Calculated properties

Task: estimate the r2SCAN + SOC result for mobile holes (h⁺) in InAl2N3 (space group Cmc2_1).
Answer: Seebeck coefficient at 900 K (doping 1e+18 per cm³) 850 μV/K, Seebeck coefficient at 900 K (doping 1e+19 per cm³) 652 μV/K, Seebeck coefficient at 900 K (doping 1e+20 per cm³) 454 μV/K and Seebeck coefficient at 900 K (doping 1e+21 per cm³) 261 μV/K